{"compound": "P63/mmc Nb2AlC(0001) on R-3 ZnSnF6(01-12)", "method": "r2SCAN+rVV10", "shortest interatomic distance across the interface [Å]": 2.07, "interface dipole [eV]": -1.13}
{"compound": "Pd3Te2(110) grown on AlN(10-10)", "method": "r2SCAN+rVV10", "shortest interatomic distance across the interface [Å]": 2.10, "interface dipole [eV]": 0.497}
{"compound": "P63/mcm Mn5Ge3(0001) on P-3m1 SnS2(0001)", "method": "r2SCAN+rVV10", "shortest interatomic distance across the interface [Å]": 2.26, "interface dipole [eV]": -2.27}
{"compound": "Pt6Si5(001) grown on NaBr(100)", "method": "r2SCAN+rVV10", "shortest interatomic distance across the interface [Å]": 2.65, "interface dipole [eV]": 1.34}